DFT results

O on Te's site beside a vacancy of Te across the layer in free-standing monolayer 2H-MoTe2 / r2SCAN+rVV10 (remark: such values missed their lab check) / charge-state transition level (-/0) referenced to the VBM: 1.07 eV / charge-state transition level (-/0) under the CBM: 0.10 eV / vacuum-aligned ε(0/-1): -4.01 eV
cubic diamond (carbon), palladium interstitial / DD-RSH-CAM (remark: a lower state may be missing; not converged with the cell's size; less sure for a partly filled d or f shell; this method missed its lab check) / charge-state transition level (+/2+) referenced to the VBM: 0.61 eV / charge-state transition level (+/2+) under the CBM: 4.94 eV / charge-state transition level (0/+) referenced to the VBM: 1.34 eV / charge-state transition level (0/+) under the CBM: 4.22 eV / charge-state transition level (-/0) referenced to the VBM: 3.36 eV / charge-state transition level (-/0) under the CBM: 2.19 eV
CaF2 [Fm-3m], Na on Ca's site, in its lowest form at each charge / DD-r2SCAN (remark: not checked against measurements) / charge-state transition level (-/0) referenced to the VBM: 3.23 eV / pressure dependence of the (0/-1) level above EV, d(ET − EV)/dP: 6 meV/GPa / pressure derivative of the (0/-1) level depth below the conduction-band minimum: 65 meV/GPa
3C-silicon carbide [F-43m], silicon self-interstitial, ground-state structure at each charge state q / DD-r2SCAN (remark: the spin is unsure; not checked against measurements) / charge-state transition level (2+/3+) referenced to the VBM: 2.05 eV / pressure dependence of the (+3/+2) level above EV, d(ET − EV)/dP: -3 meV/GPa / pressure derivative of the (+3/+2) level depth below the conduction-band minimum: 1 meV/GPa
β-silicon nitride, lead-for-silicon substitution, total magnetization (μB): 0 for q = 0, 1 for q = -1 / DD-r2SCAN (remark: one charge is never the lowest (negative U)) / charge-state transition level (-/0) referenced to the VBM: 4.55 eV / charge-state transition level (-/0) under the CBM: 2.40 eV
Ru_S point defect in suspended monolayer 2H-WS2 / rev-vdW-DF2 (remark: such values missed their lab check) / charge-state transition level (0/+) referenced to the VBM: 0.04 eV / charge-state transition level (0/+) under the CBM: 1.82 eV / vacuum-aligned ε(+1/0): -5.89 eV / charge-state transition level (-/0) referenced to the VBM: 1.55 eV / charge-state transition level (-/0) under the CBM: 0.32 eV / vacuum-aligned ε(0/-1): -4.38 eV
C adatom on a freestanding 2H-MoS2 monolayer / rev-vdW-DF2 (remark: the same atoms are lower as another defect; such values missed their lab check) / charge-state transition level (+/2+) referenced to the VBM: -0.29 eV / charge-state transition level (+/2+) under the CBM: 2.02 eV / vacuum-aligned ε(+2/+1): -6.45 eV / charge-state transition level (0/+) referenced to the VBM: 0.68 eV / charge-state transition level (0/+) under the CBM: 1.05 eV / vacuum-aligned ε(+1/0): -5.48 eV
Si (silicon), defect pair of a monovacancy and the oxygen interstitial, ground-state structure at each charge state q / DD-r2SCAN / charge-state transition level (-/0) referenced to the VBM: 0.82 eV / pressure dependence of the (0/-1) level above EV, d(ET − EV)/dP: 19 meV/GPa / pressure derivative of the (0/-1) level depth below the conduction-band minimum: -36 meV/GPa
single N-for-O substitution in a low-density model of amorphous InGaZnO4 at 5.53 g/cm³, parent site O, CN = 3: Ga (1.85 Å), Zn (1.87 Å), Zn (1.97 Å) / r²SCAN (remark: a learned potential made the glass; not checked against measurements, and a related check on crystals missed; one site in one model; in a larger cell the conduction band may take its electrons) / charge-state transition level (-/+) referenced to the VBM: 1.23 eV
substitutional Te on the S site in freestanding 1T-SnS2 monolayer / HSE06 (remark: the defect holds the carrier little better than the perfect sheet does; one charge is never the lowest in HSE06 (negative U); such values missed their lab check) / charge-state transition level (0/+) referenced to the VBM: 0.28 eV / charge-state transition level (0/+) under the CBM: 2.24 eV / vacuum-aligned ε(+1/0): -7.16 eV
MgO (magnesium oxide), sulfur-for-oxygen substitution, total magnetization (μB): 0 for q = +2, 1 for q = +1 / HISS (remark: this method missed its lab check) / charge-state transition level (+/2+) referenced to the VBM: 1.13 eV / charge-state transition level (+/2+) under the CBM: 6.68 eV
tetragonal zirconium dioxide, lithium interstitial / r2SCAN with HSE06 band edges + a polaron self-interaction correction (remark: a lower state may be missing; the host's gap may be too narrow) / charge-state transition level (0/+) referenced to the VBM: 5.45 eV / charge-state transition level (0/+) under the CBM: 0.26 eV
sapphire (aluminum oxide), defect pair of a carbon-for-aluminum substitution and the oxygen self-interstitial, ground-state structure at each charge state q / r²SCAN (remark: not checked against measurements) / charge-state transition level (3-/-) referenced to the VBM: 4.60 eV / pressure dependence of the (-1/-3) level above EV, d(ET − EV)/dP: 25 meV/GPa / pressure derivative of the (-1/-3) level depth below the conduction-band minimum: 24 meV/GPa
interstitial In in porous organosilicate glass (SiCOH) (methyl:Si ratio 2:3), averaged over cells with only the lowest-energy site of each counted / r2SCAN+rVV10 on r2SCAN geometries (remark: not checked against measurements; the glass is a bond-switching model; inside a band) / charge-state transition level (+/2+) referenced to the VBM: -0.52 eV
ordered Ge0.25Si0.75 [P-4m2], cobalt-for-silicon substitution, at the 1c lattice site of an ordered alloy, surrounded by 4 silicon atoms averaging 2.36 Å from the site / HSE06 (remark: less sure for a partly filled d or f shell; a charge may not be stable; this method missed its lab check) / charge-state transition level (0/+) referenced to the VBM: 0.06 eV / charge-state transition level (0/+) under the CBM: 0.87 eV / charge-state transition level (2-/-) referenced to the VBM: 0.72 eV / charge-state transition level (2-/-) under the CBM: 0.21 eV
hexagonal lanthana [P-3m1], defect pair of an oxygen vacancy defect and the hydrogen interstitial, ground-state structure at each charge state q / HSE06 (remark: the spin is unsure; not checked against measurements) / charge-state transition level (3-/2-) referenced to the VBM: 4.99 eV
2H-molybdenum diselenide, zirconium-for-molybdenum substitution / r2SCAN+rVV10 with HSE06 band edges (remark: less sure for a partly filled d or f shell) / charge-state transition level (2-/-) referenced to the VBM: 0.72 eV / charge-state transition level (2-/-) under the CBM: 0.68 eV
alpha-quartz silica, mercury-for-silicon substitution, spin state with total moment 1 μB for defect charge -1 and 0 μB for defect charge -2, metastable form of the defect at charge -1 / DD-r2SCAN / charge-state transition level (2-/-) referenced to the VBM: 5.48 eV / charge-state transition level (2-/-) under the CBM: 5.10 eV
Si2ON2 (disilicon dinitride oxide) [Cmc21], arsenic interstitial / DD-RSH-CAM (remark: a lower state may be missing; the host's gap may be too wide; this method missed its lab check) / charge-state transition level (2+/3+) referenced to the VBM: 1.10 eV / charge-state transition level (2+/3+) under the CBM: 7.01 eV / charge-state transition level (+/2+) referenced to the VBM: 2.62 eV / charge-state transition level (+/2+) under the CBM: 5.49 eV / charge-state transition level (0/+) referenced to the VBM: 4.42 eV / charge-state transition level (0/+) under the CBM: 3.69 eV
ferroelectric lithium niobate [R3c], tungsten-for-lithium substitution / G0W0 from r2SCAN + r2SCAN relaxation energies (remark: spin-orbit coupling matters here, and is left out; less sure for a partly filled d or f shell; a charge may not be stable; the host's gap is unsure; not converged with the cell's size; not checked against measurements) / charge-state transition level (3+/4+) referenced to the VBM: 3.64 eV / charge-state transition level (2+/3+) referenced to the VBM: 3.88 eV / charge-state transition level (+/2+) referenced to the VBM: 3.89 eV
opposite-side S divacancy in free-standing 1T-phase monolayer PtS2 / HSE06 (remark: such values missed their lab check) / charge-state transition level (0/+) referenced to the VBM: 0.71 eV / charge-state transition level (0/+) under the CBM: 1.97 eV / vacuum-aligned ε(+1/0): -6.30 eV / charge-state transition level (-/0) referenced to the VBM: 1.85 eV / charge-state transition level (-/0) under the CBM: 0.84 eV / vacuum-aligned ε(0/-1): -5.17 eV
magnesium aluminate spinel, boron interstitial / DD-RSH-CAM (remark: a lower state may be missing; the host's gap may be too wide; this method missed its lab check) / charge-state transition level (+/3+) referenced to the VBM: 6.09 eV / charge-state transition level (+/3+) under the CBM: 3.15 eV / charge-state transition level (0/+) referenced to the VBM: 6.71 eV / charge-state transition level (0/+) under the CBM: 2.52 eV / charge-state transition level (-/0) referenced to the VBM: 7.28 eV / charge-state transition level (-/0) under the CBM: 1.95 eV
interstitial Ni inside the layer in free-standing monolayer 1T-PtSe2 / r2SCAN+rVV10+SOC (remark: such values missed their lab check) / charge-state transition level (-/0) referenced to the VBM: 1.08 eV / charge-state transition level (-/0) under the CBM: 0.32 eV / vacuum-aligned ε(0/-1): -4.68 eV
zinc blende aluminum phosphide [F-43m], cobalt-for-aluminum substitution / HSE06 (remark: less sure for a partly filled d or f shell; this method missed its lab check) / charge-state transition level (-/0) referenced to the VBM: 0.53 eV / charge-state transition level (-/0) under the CBM: 1.76 eV